Calculated properties

Ca<sub>5</sub>Zn<sub>4</sub>Ga (P4/mmm), (1 0 1)-oriented surface, 10.6 Å film by HSE06 → density of states within about 0.2 eV of the Fermi energy 0.410 states/eV per atom
Zr<sub>3</sub>Pt<sub>3</sub>ZnAl<sub>2</sub>, thin film exposing the (010) face, about 12 Å thick ({10-10} on the underlying hexagonal axes), with Pd for the outermost Pt by r2SCAN → density of states within about 0.2 eV of the Fermi energy 0.681 states/eV per atom
ScZrBi, (001) film, about 8 Å thick (on the ordered crystal's own axes) by HSE06 → density of states within about 0.2 eV of the Fermi energy 0.503 states/eV per atom
CoNi<sub>2</sub>InSb (P-6m2), (11-20)-oriented surface, 8.2 Å film by optB88-vdW → density of states within about 0.2 eV of the Fermi energy 0.959 states/eV per atom, spin polarization near the Fermi level -28.11 %, largest local spin magnetic moment μ<sub>spin</sub> 0.962 μ_B
Mo2AsS2 (P21/m) by r2SCAN+rVV10 → density of states within about 0.2 eV of the Fermi energy 0.321 states/eV per atom
NbPd, thin film exposing the (101) face, about 9 Å thick ({111} on the underlying cubic axes), with Cd for the outermost Nb by SCAN+rVV10 → density of states within about 0.2 eV of the Fermi energy 0.714 states/eV per atom
MgSc<sub>3</sub>In<sub>2</sub>, thin film exposing the (10-10) face, about 9 Å thick ({211} on the underlying cubic axes) by LDA → density of states within about 0.2 eV of the Fermi energy 1.116 states/eV per atom
Sr<sub>2</sub>AlO<sub>4</sub> (I4/mmm) by PBEsol → density of states within about 0.2 eV of the Fermi energy 1.050 states/eV per atom
TiRh5 (Cmmm), (100) surface, 5.7 Å film by HSE06 → density of states within about 0.2 eV of the Fermi energy 0.967 states/eV per atom
TiV3 (P4/nmm), (001) surface, 12.5 Å film by r2SCAN → density of states within about 0.2 eV of the Fermi energy 1.546 states/eV per atom
Ca<sub>2</sub>LaY (P4mm), (1 1 0)-oriented surface, 10.5 Å film by MS-PBEl → density of states within about 0.2 eV of the Fermi energy 1.341 states/eV per atom
vanadium (V) (Im-3m), (0001)-oriented surface, 10.6 Å film by r2SCAN → density of states within about 0.2 eV of the Fermi energy 1.485 states/eV per atom